Task: estimate the LAK with a full core hole on r2SCAN geometries result for the mean spectrum of 8 random O atoms in amorphous InGaZnO4 of low density (5.24 g/cm³) (defect-free, quenched sample 5, 1 eV broadening, energy scale calibrated to ZnO's measured peak) (remark: not checked against measurements; a learned potential made the glass).
Answer: peak photoabsorption cross section in the single-peaked O K-edge spectrum 0.92 Mb

Task: estimate the r2SCAN with half a core hole result for an O atom (neighbours Ga at 1.91 Å (which has 6 O), Zn at 1.99 Å (5 O), In at 2.10 Å (6 O)) in amorphous In-Ga-Zn oxide (In:Ga:Zn = 1:4:1) (defect-free, quenched sample 4, 1 eV broadening, energy scale calibrated to ZnO's measured peak) (remark: not checked against measurements; a learned potential made the glass).
Answer: maximum cross-section σ_max of the 1st of 4 O K-edge absorption peaks 0.85 Mb, maximum cross-section σ_max of O K-edge absorption peak 2 of 4 0.92 Mb, O K-edge XANES peak cross-section (peak 3 of 4) 1.01 Mb and σ_abs at the 4th of 4 O K-edge maxima 0.40 Mb

Q: What does r2SCAN with half a core hole give for an O atom (of a hydroxyl; neighbours Ga at 1.94 Å (which has 4 O), Zn at 2.11 Å (4 O), Zn at 2.14 Å (4 O); H at 0.974 Å; 0.97 Å from the defect) at interstitial H (charge +1; as a hydroxyl; nearest metals Ga at 2.4 Å, Zn at 2.5 Å, Zn at 2.6 Å, Ga at 2.8 Å and Ga at 3.1 Å) in amorphous gallium-zinc oxide (2:1 Ga:Zn) (spectral broadening 1 eV, measured ZnO peak used as the energy calibration standard) (remark: not checked against measurements; a learned potential made the glass)?
A: The peak photoabsorption cross section in the single-peaked O K-edge spectrum is 2.00 Mb.

Q: What does r2SCAN with half a core hole give for an O atom (of a hydroxyl; neighbours In at 2.18 Å (which has 6 O), In at 2.20 Å (6 O), In at 2.24 Å (6 O); H at 1.022 Å; 1.02 Å from the defect) at interstitial H (charge +1; as a hydroxyl; nearest metals In at 2.4 Å, In at 2.4 Å, In at 2.8 Å, In at 2.9 Å and In at 2.9 Å) in amorphous indium-gallium oxide (3:1 In:Ga) (spectral broadening 1 eV, measured ZnO peak used as the energy calibration standard) (remark: not checked against measurements; a learned potential made the glass)?
A: The maximum cross-section σ_max of the 1st of 2 O K-edge absorption peaks is 0.81 Mb and the maximum cross-section σ_max of O K-edge absorption peak 2 of 2 is 1.56 Mb.

Task: estimate the LAK with a full core hole on r2SCAN geometries result for an O atom (neighbours Zn at 1.96 Å (which has 4 O), Zn at 2.05 Å (4 O), In at 2.15 Å (6 O), In at 2.21 Å (6 O)) in amorphous indium gallium zinc oxide with an atomic ratio of In:Ga:Zn = 3:1:1 (pristine structure from quench run 5, 1 eV line broadening, absolute energy scale set by the measured peak of ZnO) (remark: not checked against measurements; a learned potential made the glass).
Answer: maximum cross-section σ_max of the 1st of 2 O K-edge absorption peaks 1.01 Mb and maximum cross-section σ_max of O K-edge absorption peak 2 of 2 0.91 Mb

Q: What does r2SCAN with a full core hole give for an O atom (neighbours In at 2.02 Å (which has 5 O), In at 2.10 Å (6 O), In at 2.13 Å (6 O)) in amorphous indium-zinc oxide (2:1 In:Zn) (pristine structure from quench run 7, 1 eV line broadening, absolute energy scale set by the measured peak of ZnO) (remark: not checked against measurements; a learned potential made the glass)?
A: The maximum cross-section σ_max of the 1st of 3 O K-edge absorption peaks is 0.97 Mb, the maximum cross-section σ_max of O K-edge absorption peak 2 of 3 is 0.88 Mb and the O K-edge XANES peak cross-section (peak 3 of 3) is 0.39 Mb.

Task: estimate the LAK with a full core hole on r2SCAN geometries result for an O atom (neighbours Ga at 1.88 Å (which has 4 O), Ga at 1.88 Å (4 O), Zn at 1.95 Å (4 O)) in amorphous gallium-zinc oxide (1:2 Ga:Zn) (pristine structure from quench run 5, 1 eV line broadening, absolute energy scale set by the measured peak of ZnO) (remark: not checked against measurements; a learned potential made the glass).
Answer: maximum cross-section σ_max of the 1st of 4 O K-edge absorption peaks 1.35 Mb, maximum cross-section σ_max of O K-edge absorption peak 2 of 4 0.68 Mb, O K-edge XANES peak cross-section (peak 3 of 4) 0.66 Mb and σ_abs at the 4th of 4 O K-edge maxima 0.53 Mb

Q: What does r2SCAN with half a core hole give for an O atom (neighbours Ga at 1.91 Å (which has 5 O), Zn at 2.01 Å (5 O), Zn at 2.06 Å (4 O), Zn at 2.07 Å (4 O); 2.72 Å from the defect) at an O vacancy (charge 0; the missing O was bonded to 2 Ga and 1 Zn; nearest metals Ga at 1.5 Å, Ga at 1.6 Å, Zn at 2.3 Å, Zn at 3.3 Å and Ga at 3.6 Å) in amorphous Ga-Zn oxide (Ga:Zn = 1:1) (1 eV broadening, energy scale calibrated to ZnO's measured peak) (remark: not checked against measurements; a learned potential made the glass)?
A: The maximum cross-section σ_max of the 1st of 3 O K-edge absorption peaks is 1.28 Mb, the maximum cross-section σ_max of O K-edge absorption peak 2 of 3 is 0.72 Mb and the O K-edge XANES peak cross-section (peak 3 of 3) is 0.86 Mb.

Q: What does r2SCAN with a full core hole give for an O atom (neighbours Zn at 1.92 Å (which has 4 O), Zn at 1.98 Å (4 O), In at 2.18 Å (6 O), In at 2.20 Å (6 O)) in amorphous indium-zinc oxide (1:5 In:Zn) (pristine structure from quench run 1, 1 eV line broadening, absolute energy scale set by the measured peak of ZnO) (remark: not checked against measurements; a learned potential made the glass)?
A: The maximum cross-section σ_max of the 1st of 3 O K-edge absorption peaks is 0.80 Mb, the maximum cross-section σ_max of O K-edge absorption peak 2 of 3 is 0.79 Mb and the O K-edge XANES peak cross-section (peak 3 of 3) is 0.87 Mb.

Task: estimate the r2SCAN with half a core hole result for an O atom (of a hydroxyl; neighbours Ga at 1.90 Å (which has 5 O), In at 2.08 Å (5 O); H at 0.987 Å; 0.99 Å from the defect) at interstitial H (charge +1; as a hydroxyl; nearest metals Ga at 2.5 Å, In at 2.7 Å, In at 2.8 Å, Ga at 3.1 Å and In at 3.1 Å) in amorphous indium-gallium oxide (2:1 In:Ga) (spectral broadening 1 eV, measured ZnO peak used as the energy calibration standard) (remark: not checked against measurements; a learned potential made the glass; includes a lasting rearrangement of the glass).
Answer: maximum cross-section σ_max of the 1st of 3 O K-edge absorption peaks 0.84 Mb, maximum cross-section σ_max of O K-edge absorption peak 2 of 3 1.41 Mb and O K-edge XANES peak cross-section (peak 3 of 3) 0.47 Mb

Task: estimate the r2SCAN with a full core hole result for an O atom (of a hydroxyl; neighbours Zn at 2.01 Å (which has 4 O), Ga at 2.19 Å (5 O), In at 2.21 Å (6 O); H at 0.980 Å; 0.98 Å from the defect) at interstitial H (charge +1; as a hydroxyl; nearest metals Zn at 2.3 Å, In at 2.3 Å, Zn at 2.4 Å, Ga at 2.7 Å and Zn at 3.0 Å) in amorphous indium gallium zinc oxide with an atomic ratio of In:Ga:Zn = 2:1:3 (spectral broadening 1 eV, measured ZnO peak used as the energy calibration standard) (remark: not checked against measurements; a learned potential made the glass).
Answer: maximum cross-section σ_max of the 1st of 3 O K-edge absorption peaks 0.97 Mb, maximum cross-section σ_max of O K-edge absorption peak 2 of 3 1.03 Mb and O K-edge XANES peak cross-section (peak 3 of 3) 0.45 Mb

Q: What does r2SCAN with half a core hole give for an O atom (neighbours Zn at 1.93 Å (which has 4 O), Zn at 2.11 Å (4 O), In at 2.18 Å (5 O), In at 2.33 Å (5 O); 2.49 Å from the defect) at an O vacancy (charge +2; the missing O was bonded to 1 In and 3 Zn; nearest metals Zn at 2.2 Å, In at 2.3 Å, Zn at 2.5 Å, Zn at 2.5 Å and Zn at 3.4 Å) in amorphous In-Ga-Zn oxide (In:Ga:Zn = 3:1:2) (1 eV broadening, energy scale calibrated to ZnO's measured peak) (remark: not checked against measurements; a learned potential made the glass)?
A: The maximum cross-section σ_max of the 1st of 4 O K-edge absorption peaks is 0.98 Mb, the maximum cross-section σ_max of O K-edge absorption peak 2 of 4 is 1.01 Mb, the O K-edge XANES peak cross-section (peak 3 of 4) is 0.70 Mb and the σ_abs at the 4th of 4 O K-edge maxima is 0.54 Mb.